compound & space group & case & theory & remark & result \\
\hline
reaction Ta((CH3)3CN)(N(CH3)2)(NH3)* → Ta((CH3)3CN)(N(CH3)2)(NH2)* + H* on N-terminated ε-TaN(10-11) & - & - & harmonic transition-state theory on optB88-vdW//rev-vdW-DF2 & the same calculation in rev-vdW-DF2 missed its lab check on barriers & log10 kf(200 °C) in s⁻¹ 7.9; log10 kf(300 °C) in s⁻¹ 8.7; log10 kf(400 °C) in s⁻¹ 9.3; 300 °C reverse rate constant per site at unit coverages, log10(k/s⁻¹) -4.9 \\
gaseous PtO & - & name: platinum monoxide & binary-encounter-Bethe (BEB) theory on G0W0 levels//ωB97X-D3(BJ) & not checked against measurements & maximum total EI cross section 8.34 Å²; incident electron energy at maximum ionization cross section 78 eV \\
C interstitial near the amorphous HfO2/amorphous InGaZn4O7 interface & - & 6.0 Å into the amorphous InGaZn4O7 from interface 2, bonded to 3 O at charge +4 & DFT-HSE06 & one site in one model & total spin magnetisation in charge state +4 0.00 μB; d(C–O), shortest bond of the C atom, q = +4 1.253 angstrom; intrinsic atomic orbital (IAO) partial charge of C in charge state +4 0.74 e \\
the aqueous cleavage of the Si-O bond of Si(OSiH3)2(OCH3)-OSiH3 (a cluster model of SiO2) by H3PO4 & - & 3 further explicit waters, etchant at 1 mol/L, associative path & r²SCAN-D4/SMD//B3LYP-D4 & this method missed its lab check & G_rel of the reactant complex (RC) at 25 °C, with the infinitely separated reactants set to zero 20.7 kJ mol⁻¹; Gibbs free energy of the first transition state (Si-O bond formation) relative to the separated reactants at 25 °C 53.6 kJ mol⁻¹; Gibbs free energy of the first intermediate (adduct) relative to the separated reactants at 25 °C 45.7 kJ mol⁻¹; TS2 free energy referenced to the free reactants (H-transfer step, T = 25 °C) 66.5 kJ mol⁻¹; ΔG of the second intermediate vs. separated reactants (adduct, 25 °C) 68.8 kJ mol⁻¹; ΔG(INT3, adduct) vs. separated reactants at 25 °C 72.6 kJ mol⁻¹ \\
2H-MoTe2 (space group P63/mmc) with Br replacing 1.56% of the Te atoms (4.1×10²⁰ cm⁻³) & - & bulk, supercell with neutral dopants, fixed undoped r2SCAN+rVV10 lattice, Wyckoff site symmetry 3m, spin-orbit coupling omitted & r²SCAN on r²SCAN+rVV10 geometries & not checked against measurements; another form is close in energy, and other methods may prefer it; the sampled k-points may miss some valleys & Fermi level referenced to the CBM in the charged, jellium-compensated undoped cell with as many conduction electrons 0.106 eV \\
thermal ALD process for Mo5Si3 with MoBr4 as the first precursor and SiH3Cl as the second reactant on Si-terminated Mo5Si3(110) & - & doses: 10 Pa for 2 s then 100 Pa for 10 s, with 5 s purges & a mean-field microkinetic model on r²SCAN+rVV10//rev-vdW-DF2 (worse than guessing on published processes) & this model missed its lab check; growth from the precursor alone may be false; some by-products' volatility is assumed; no growth of Mo5Si3, with solid MoBr2 favoured; that may be false, as this functional puts deposition too far uphill & net Mo atom uptake per ALD cycle at 100 °C 0.00 atoms/nm²; net Si atom uptake per ALD cycle at 100 °C 0.00 atoms/nm²; net Mo atom uptake per ALD cycle at 200 °C 0.00 atoms/nm²; net Si atom uptake per ALD cycle at 200 °C 0.00 atoms/nm² \\
bare W(110) & - & Al atom (bonded to 3 C, and to 3 W of the surface) of intact adsorbed AlEt3, coverage 0.88 per nm² & RPBE ΔSCF on r²SCAN+rVV10 geometries & not checked against measurements; at best metastable, as a reacted form is lower & core-level Al 2p3/2 binding-energy shift (relative to Al bonded to 3 C in gaseous AlEt3, after adding the adsorbate-free surface's work function) -1.74 eV \\
alpha-quartz SiO2 & P3_221 & S(O)–F(i), charge 0, spin 1/2, about C1 symmetry, nucleus: Si with 3 O at 1.60 to 1.61 Å and 1 S at 2.09 Å, 2.09 Å from the atom with the most spin & DFT-HSE06 & the isotropic part lacks core polarization & ²⁹Si HFC Axx (principal value of smallest magnitude) 26.2 MHz; ²⁹Si principal hyperfine coupling constant (intermediate in magnitude) 27.6 MHz; ²⁹Si HF tensor principal value Aii (largest in magnitude) 28.4 MHz \\
ZnInGaO4 & R3m & Ge(In) center, ordered cell, defect charge +1 & HSE06 (partly with r²SCAN force constants) + T-matrix & not checked against measurements; the defect's scattering is probably a little low; a charged defect's resonance can depend on the cell's size; the real, disordered material conducts heat much less well & ν_res, lowest resonant scattering frequency of phonons, sharp or broad, from phase shifts 2.7 THz \\
one H substituting for O in amorphous SnO2 & - & +1 charge state, H–Sn bond lengths 1.96 Å and 2.01 Å, shortest H···O distance 2.48 Å & DFT-r2SCAN & a learned potential made the glass; this method's wavenumbers just missed their lab check & highest harmonic vibrational frequency of H 1272 cm⁻¹; net Bader charge of H -0.48 e \\
α-quartz GeO2 & P3121 & N on O's site next to N on O's site, charge +1, C1 symmetry, local vibrational mode: the 3rd highest of 5, in a phonon gap & RPBE at r²SCAN's lattice & its lab check passed, but had no case like this & wave number within the harmonic approximation 734 cm⁻¹ \\
zinc-blende GaP & F-43m & Mo on Ga's site, net spin 1 μB at charge 0 and 0 μB at charge -1 & HISS & such values missed their lab check & E(q = 0, Req of q = -1) − E(q = 0, Req of q = 0) 0.09 eV; Huang-Rhys parameter for charge state 0, from the relaxed geometry of charge state -1 3.2; ħω_eff, charge state q = 0, along the 0/-1 configuration coordinate 25 meV; E(q = -1, Req of q = 0) − E(q = -1, Req of q = -1) 0.09 eV; Huang-Rhys parameter for charge state -1, from the relaxed geometry of charge state 0 3.1; ħω_eff, charge state q = -1, along the 0/-1 configuration coordinate 25 meV \\
Ta interstitial in hydrogenated amorphous silicon carbonitride (a-SiCN:H, 39 at.% H) & - & Fermi energy at midgap & PBEsol on r²SCAN geometries & not checked against measurements; the glass is a bond-switching model; no lower charge was tried; this method may prefer other sites & lowest-energy charge state 1 e \\
amorphous In-Ga oxide (In:Ga = 1:5) & - & Ga atom (bonded to 5 O at 1.88 to 1.99 Å), defect-free, quenched sample 8 & DFT-r2SCAN & such values missed their lab check; a learned potential made the glass & ⁷¹Ga QCC (C_Q) 29.2 MHz; quadrupole asymmetry parameter η 0.29 \\
gaseous Mn(SiH3)(CO)3 & - & name: tricarbonyl(silyl)manganese & ωB97M-V//ωB97X-D3(BJ) & not checked against measurements; a ground state's spin is unsure & adiabatic ionization energy 6.88 eV \\
AlAs & - & Cu(Al) center, charge state -2 & DFT-r2SCAN & such values missed their lab check, which had only other elements; one k-point can split like atoms by about 0.3 eV & Al 2p ΔBE (initial state, defective minus perfect crystal, 11-atom average at 4.0 Å from the defect center) -0.72 eV \\
H-terminated Si(110) (one H per surface Si atom) & - & ordered monolayer of the alkyne C14H26 (Si-H* + R-C≡CH → Si-CH=CHR*, R = dodecyl), packing density 4.79 molecules/nm², 2 per supercell & BEEF-vdW on rev-vdW-DF2 geometries & not checked against measurements & average reaction energy per adsorbate (uncoated surface and gas as reference, negative = favourable) -2.49 eV \\
RhSi & Pnma & Zn(i) diffusion, lattice constants ordered as b < a < c & RPBE on r²SCAN geometries & not checked against measurements & Em along [010] 0.24 eV; barrier to migration parallel to the (100) plane 0.60 eV; migration barrier in all three dimensions 1.30 eV; solution energy at the highest saddle point, relative to bulk Zn 2.75 eV \\
ZrN & Fm-3m & brittle cleavage parallel to the (110) crystallographic plane, stepped fracture surface, lateral cell size 4.59 Å by 6.49 Å & RPBE on rescaled r²SCAN geometries & not checked against measurements & relaxed cleavage energy (sum over both faces, most stable structure found in r2SCAN) 3.63 J/m2 \\
alpha-phase Al2O3 with a clean exposed (1-102) plane & - & ordered monolayer of the amine C4H11N (R-NH2 → RNH2*, R = butyl), packing density 4.11 molecules/nm², 1 per supercell & BEEF-vdW on rev-vdW-DF2 geometries & this kind of calculation missed its lab check; such changes were mostly too negative & ΔΦ (vacuum level shift, no band bending) -2.21 eV \\
IrH(PF3)4 on N-precovered Ir(111) (3.7 N/nm²) & - & slab cell with a surface area of 1.61 nm² & r²SCAN+rVV10//rev-vdW-DF2 & the same calculation in rev-vdW-DF2 missed its lab check on clean surfaces; an adsorbed state may be short-lived & E_ads (negative if bound) -0.99 eV; change in adsorption energy relative to the clean surface (positive = weaker binding) -0.03 eV \\
HfZrO4 & Pc & W(Hf)–H(i), polar orthorhombic phase, Hf and Zr in alternate (001) planes, charge 0, spin 1/2, about C1 symmetry, nucleus: O with 1 H at 2.08 Å, 1 W at 2.12 Å, 2 Zr at 2.14 to 2.32 Å and 1 Hf at 2.15 Å, 2.12 Å from the atom with the most spin & r²SCAN on HSE06 geometries & in a test radical the isotropic part was over 25% off the all-electron value & Fermi contact hyperfine coupling a_iso of ¹⁷O 0.55 MHz; electron–nuclear dipolar coupling constant T for ¹⁷O (A∥ = A_iso + 2T) -3.60 MHz \\
I transfer from adsorbed SiH2I2 to the surface, leaving adsorbed SiH2I, on Si-terminated C54-TiSi2(111) already bearing 4.4 CH3CH(CH3)O per square nanometer & - & slab cell with a surface area of 1.36 nm² & harmonic transition-state theory on rev-vdW-DF2 & this method missed its lab check on clean surfaces' barriers; the layer has a lower arrangement that the search missed; the surface itself rearranges; counts from the reactant's rearranged layer; the top may be too high, as its layer is in a higher form than the reactant's; the search may have missed a lower arrangement of the layer; getting through the layer probably has a higher barrier; no saddle, and the path may rise further & log10 γ (reaction probability per gas-phase collision with the surface, no blocking by the layer, 300 °C) -13.4 \\
non-crystalline Ga-Zn oxide of metal composition Ga:Zn = 2:1 & - & O atom (bonded to 2 Ga and 1 Zn; 3.07 Å from the defect) (the higher in coupling of 2 such) at an O vacancy (charge +2; the missing O was bonded to 2 Ga and 1 Zn; nearest metals Ga at 2.3 Å, Zn at 2.3 Å, Ga at 2.4 Å, Ga at 3.1 Å and Ga at 3.4 Å) & LAK on r²SCAN geometries & such values missed their lab check; a learned potential made the glass & C_Q(¹⁷O) 5.09 MHz \\
atomic H on the Al-terminated θ-CuAl2(001) surface & - & H at 1.4 at./nm², strongest binding site & rev-vdW-DF2 & this method missed its lab check on pure metals & E_ads(H) vs. ½ H2(g) (exothermic if < 0) -0.06 eV \\
baddeleyite-type HfO2 & - & Al(Hf)–Al(Hf), charge -1, spin 1/2, about C1 symmetry, nucleus: Al with 6 O at 1.87 to 2.03 Å, part of the defect, 1.92 Å from the atom with the most spin & PBEsol on HSE06 geometries & this charge is never the stable one; the isotropic part lacks core polarization & ²⁷Al isotropic hyperfine coupling constant -18.5 MHz; ²⁷Al anisotropic hyperfine constant b (A∥ = a + 2b) 0.79 MHz \\
P42/nmc-phase Hf0.5Zr0.5O2 whose cation sites are 12.5% Eu and whose O sites are 3.12% vacant, the vacancies compensating the dopant & - & zero external stress, random alloy modelled by one Hf14Zr14Eu4O62 SQS & r²SCAN+rVV10 & not checked against measurements; the tetragonal cell is distorted, and is tetragonal only on average; nearer to cubic than to tetragonal & mean high-frequency relative permittivity 4.84 \\
AlEt3 adsorbed on Si0.5Ge0.5(100)-(2×1), with one Cl on each dimer atom & - & coverage 0.82 per nm², reacted: split into AlC4H10Cl (with Cl from the surface, unbound) and C2H5 (on Si), 1 Al-C bond opened & rev-vdW-DF2//r²SCAN+rVV10 & not checked against measurements; one random arrangement of the alloy; counts from the monomer, though the vapour can be largely dimers; other products may be lower & reactive adsorption energy relative to the gas-phase molecule (negative = exothermic) -1.71 eV \\
clean Pd(111) & - & In atom (in CH3In; bonded to C, and to 3 Pd of the surface) of reacted InMe3 (split into CH3In (on Pd) and 2 × CH3 (on Pd)), coverage = 0.95/nm2 & r²SCAN ΔSCF on r²SCAN+rVV10 geometries & not checked against measurements; other products may be lower & work-function-corrected In 3d5/2 core-level shift relative to In bonded to 3 C in gaseous InMe3 (adsorbate-free surface Φ added) -1.41 eV; initial-state part of the In 3d5/2 shift (relative to In bonded to 3 C in gaseous InMe3, after adding the adsorbate-free surface's work function) 1.63 eV; final-state (screening) part of the In 3d5/2 shift (relative to In bonded to 3 C in gaseous InMe3, after adding the adsorbate-free surface's work function) -3.04 eV \\
hydroxyl-terminated wurtzite ZnO(0001) with bridging OH at a surface density of 5.6 nm⁻² & - & surface O atom (bonded to H and 2 Zn; donating an H bond to O; 0.2 Å above the adsorbate-free surface's top heavy atom; one of 2 alike) beside intact adsorbed N2H4, coverage = 0.92/nm2 & HSE06 ΔSCF on r²SCAN+rVV10 geometries & the slab has an unscreened polarization field; the slab's own field lowers the top's lines by roughly 0.2 eV against the substrate's; a bond of the surface opens & O 1s core-level binding energy (CLBE, from the surface's pre-adsorption vacuum level, aligned to one measured peak) 533.96 eV; O 1s chemical shift referenced to the substrate's own O 1s line 0.85 eV \\
GaAlAs2 in the P-4m2 structure with 6.25% substitution of Al by Si (6.8×10²⁰ cm⁻³) & - & ordered alloy, neutral dopants in a periodic supercell, undoped r2SCAN lattice parameters, without SOC & TASK on r²SCAN geometries & not checked against measurements & shift of the valence band maximum on doping, referenced to the host atomic cores -0.041 eV; remaining spectral weight at the top of the valence band 99 %; Si-projected weight of the valence-band edge 0.4 %; energy shift of the bottom of the conduction band on doping, with the cores of the host atoms lined up -0.076 eV; unfolded weight at the conduction band edge Ec 97 %; fraction of the conduction band edge state on silicon 1.4 % \\
the aqueous cleavage of the Sn-O bond of Sn(OH)3-OGa(OH)2(H2O) (a cluster model of an oxide of In, Ga, Zn or Sn, such as IGZO or ITO) by oxalic acid & - & 3 further explicit waters, etchant at 1 mol/L, a path on which the metal first binds the new group & ωB97M-V/C-PCM//B3LYP-D4 & this method missed its lab check; rough, as its top isn't a saddle; the metal has fewer neighbors than in many solids, so may react far more easily than its film; the metal may hold too few waters; ωB97M-V's barriers on metals are below measured ones; forms with a further bridge, which can be much lower, were left out & log10 of the pseudo-first-order Eyring rate constant per bond in s⁻¹ at 25 °C and 1 mol/L etchant 2.2 \\